Calculated properties

According to dielectric-dependent range-separated hybrid r²SCAN, the C-on-N defect in suspended monolayer β-ZrNCl (remark: such values missed their lab check) has a transition level above valence band (+2/+1) of 1.26 eV, a transition level below conduction band (+2/+1) of 2.62 eV, a transition level relative to the vacuum level (+2/+1) of -6.71 eV, a transition level above valence band (+1/-1) of 1.91 eV, a transition level below conduction band (+1/-1) of 1.97 eV and a transition level relative to the vacuum level (+1/-1) of -6.06 eV.